Calculated properties

Compound & Symmetry & Case & Method & Remark & Result \\
\hline
SbVSe$_{4}$ & P2/m & two-dimensional structure, 1L nanosheet & PBE+D3(BJ) & doubtful: the cell's symmetry or starting geometry may have kept it from a lower structure & average distance from each atom to its closest neighbor 2.547 Å \\
ordered CdS$_{0.6}$Se$_{0.4}$(11-20) surface & R-3m & 4.0 Å thick & DFT (PBE) & - & average distance from each atom to its closest neighbor 2.530 Å; height difference between the highest and lowest nuclei in the film 2.541 Å; minimum interatomic distance 2.490 Å \\
MoSeTe & P3m1 & sheet, 4 layers & rev-vdW-DF2 & - & average distance from each atom to its closest neighbor 2.610 Å; z$_{max}$ − z$_{min}$ of the atomic positions 23.82 Å; average interlayer distance d 6.777 Å \\
LaCoAl$_{4}$(001) surface & Pmma & 13.8 Å thick & DFT (PBEsol) & - & average distance from each atom to its closest neighbor 2.538 Å; height difference between the highest and lowest nuclei in the film 12.12 Å; minimum interatomic distance 2.279 Å \\
NiAl$_{5}$(100) surface & C2/m & 20.0 Å thick & DFT (PBE) & - & average distance from each atom to its closest neighbor 2.619 Å; height difference between the highest and lowest nuclei in the film 18.17 Å; minimum interatomic distance 2.534 Å \\
TiRuNiAl(110) surface & P4mm & 8.7 Å thick & DFT (PBE) & - & average distance from each atom to its closest neighbor 2.522 Å; height difference between the highest and lowest nuclei in the film 6.674 Å; minimum interatomic distance 2.457 Å \\
KSbS$_{2}$(001) surface & C2/c & 8.9 Å thick & DFT (PBE) & - & average distance from each atom to its closest neighbor 2.635 Å; height difference between the highest and lowest nuclei in the film 6.452 Å; minimum interatomic distance 2.370 Å \\
B2 NiAl(110) surface & Pm-3m & 18.4 Å thick & DFT (PBE) & - & average distance from each atom to its closest neighbor 2.483 Å; height difference between the highest and lowest nuclei in the film 16.52 Å; minimum interatomic distance 2.419 Å \\
FeB & - & (001) slab, approximately 7 Å thick, with P on the outermost B sites & DFT (PBE) & - & average distance from each atom to its closest neighbor 2.027 Å; z$_{max}$ − z$_{min}$ of the atomic positions 6.789 Å; substituent–host nearest-neighbor distance in the film 2.203 Å \\
HfGa(11-20) surface & P-6m2 & 6.2 Å thick & DFT (PBE) & - & average distance from each atom to its closest neighbor 2.813 Å; height difference between the highest and lowest nuclei in the film 4.431 Å; minimum interatomic distance 2.781 Å \\
1T-Sc$_{2}$CCl$_{2}$ & P-3m1 & two-dimensional structure, 1L nanosheet & r2SCAN+rVV10 & - & average distance from each atom to its closest neighbor 2.431 Å; z$_{max}$ − z$_{min}$ of the atomic positions 5.781 Å; length of lattice vector a 3.428 Å \\
cubic Rb$_{2}$Se(111) surface & - & 9.2 Å thick & DFT (PBEsol) & - & average distance from each atom to its closest neighbor 3.438 Å; height difference between the highest and lowest nuclei in the film 6.867 Å; minimum interatomic distance 3.432 Å \\
TaVP$_{2}$(100) surface & Imm2 & 9.7 Å thick & DFT (PBE) & - & average distance from each atom to its closest neighbor 2.391 Å; height difference between the highest and lowest nuclei in the film 8.317 Å; minimum interatomic distance 2.245 Å \\
C & R-3m & sheet, 5 layers & rev-vdW-DF2 & - & average distance from each atom to its closest neighbor 1.423 Å; z$_{max}$ − z$_{min}$ of the atomic positions 13.61 Å; average interlayer distance d 3.403 Å \\
BiInSe$_{2}$Te & R3m & two-dimensional structure, 1L nanosheet & PBE+D3(BJ) & - & average distance from each atom to its closest neighbor 2.874 Å; z$_{max}$ − z$_{min}$ of the atomic positions 6.796 Å; length of lattice vector a 4.142 Å \\
PbSe & - & (110) film, about 15 Å thick, with Cd for the outermost Pb & DFT-LDA & - & average distance from each atom to its closest neighbor 2.853 Å; z$_{max}$ − z$_{min}$ of the atomic positions 12.86 Å; substituent–host nearest-neighbor distance in the film 2.617 Å \\
PbSiGe$_{2}$(100) surface & Pmn2$_{1}$ & 4.2 Å thick & DFT (PBE) & - & average distance from each atom to its closest neighbor 2.605 Å; height difference between the highest and lowest nuclei in the film 3.116 Å; minimum interatomic distance 2.487 Å \\
InSb & - & (110) slab, approximately 14 Å thick, with P on the outermost Sb sites & DFT-LDA & - & average distance from each atom to its closest neighbor 2.669 Å; z$_{max}$ − z$_{min}$ of the atomic positions 11.20 Å; substituent–host nearest-neighbor distance in the film 2.527 Å \\
TiTaSi$_{4}$(100) surface & C2/m & 13.6 Å thick & r2SCAN meta-GGA & - & average distance from each atom to its closest neighbor 2.527 Å; height difference between the highest and lowest nuclei in the film 12.13 Å; minimum interatomic distance 2.367 Å \\
CrB-type CaSi(001) surface & Cmcm & 7.7 Å thick & DFT (PBEsol) & - & average distance from each atom to its closest neighbor 2.728 Å; height difference between the highest and lowest nuclei in the film 6.204 Å; minimum interatomic distance 2.364 Å \\
Ta$_{3}$MoCo$_{2}$(110) surface & Fmm2 & 4.3 Å thick & DFT (PBE) & - & average distance from each atom to its closest neighbor 2.494 Å; height difference between the highest and lowest nuclei in the film 2.949 Å; minimum interatomic distance 2.463 Å \\
wurtzite BN(11-20) surface & - & 3.8 Å thick & DFT (PBE) & - & average distance from each atom to its closest neighbor 1.462 Å; height difference between the highest and lowest nuclei in the film 2.536 Å; minimum interatomic distance 1.418 Å \\
2H-TaS$_{2}$ & P6$_{3}$/mmc & two-dimensional structure, 3-layer slab & PBE+D3(BJ) & - & average distance from each atom to its closest neighbor 2.468 Å; z$_{max}$ − z$_{min}$ of the atomic positions 15.19 Å; average interlayer distance d 6.026 Å \\
RhCo4Ni2 & R3m & (11-20) surface, 3.8 Å film & DFT (PBE) & - & average distance from each atom to its closest neighbor 2.352 Å; height difference between the highest and lowest nuclei in the film 2.609 Å; minimum interatomic distance 2.237 Å \\